- Ag16Cu8RuP7Se32 [P1]: r²SCAN bulk elastic modulus 41 GPa
- tetragonal ordered Ga0.75Al0.25P [I-42m], face: (1 0 2): a search for surface states (r2SCAN) calculated part of the energy gap Eg taken up by surface states 0.50 eV, calculated energy by which filled surface states extend into the bandgap 0.00 eV, calculated intrusion of empty surface bands into the bulk gap 0.50 eV
- Ni2Ga3 [P-3m1]: r²SCAN r²SCAN adsorption energy of H -0.22 eV, r²SCAN adsorption energy of N 0.81 eV, r2SCAN adsorption energy of H relative to that of N -1.03 eV
- CdSb-type SbZn, (0 0 1) surface plane: r²SCAN E_vac − E_VBM 4.67 eV